Experimentally, HfSe2 (P-3m1) has a band gap of 1.13 eV (n-type). With DFT-LDA, we obtain for CdI2-type hafnium(IV) selenide (remark: doubtful: the gap is so narrow that the bands may be crossed or inverted) a theoretical energy gap of 0.0 eV.